DFT results

Within r2SCAN + Boltzmann transport with a constant mean free path, lanthanum aluminum germanide (LaAl2Ge2) (P-3m1, #164) (r2SCAN structure) (remark: this method missed its lab check; so anisotropic that a polycrystal's value can lie far from the mean) is found to have a low-field Hall coefficient R_0 for H ∥ a at T = 295 K of -7.57 ×10⁻¹⁰ m³/C, an ordinary part of the weak-field Hall coefficient at 295 K for H//c (R_H < 0 if electron-like) of -2.02 ×10⁻¹⁰ m³/C and an ordinary R_H at 295 K (low-field limit, directional average, negative if electron-like) of -5.72 ×10⁻¹⁰ m³/C.
Within r2SCAN on HSE06 geometries, iridium incorporated on the silicon sublattice in low quartz (silicon(IV) oxide) (charge +2, spin 1/2, about C2 symmetry, nucleus: Si with 4 O at 1.58 to 1.74 Å, 3.2 Å from the atom with the most spin, mean of 2 alike) is found to have a net unpaired spin inside the atomic Voronoi polyhedron of 0.003 electrons.
Within LAK on r2SCAN geometries, a Zn atom (bonded to 4 O at 1.92 to 2.06 Å) in amorphous mixed oxide of indium, gallium and zinc in the atomic proportions 10:1:1 (defect-free, quenched sample 2) (remark: such values missed their lab check; a learned potential made the glass) is found to have a ⁶⁷Zn C_Q of 21.2 MHz.
Within HSE06 (relaxed in HSE06), H interstitial in an amorphous In-Zn mixed oxide (In:Zn = 2:1 by moles of metal) (27 sampled sites that can trap electrons, Fermi level at the conduction band minimum) (remark: a learned potential made the glass) is found to have a sites stable in the +1 charge state, as a share of all sites of 100 %.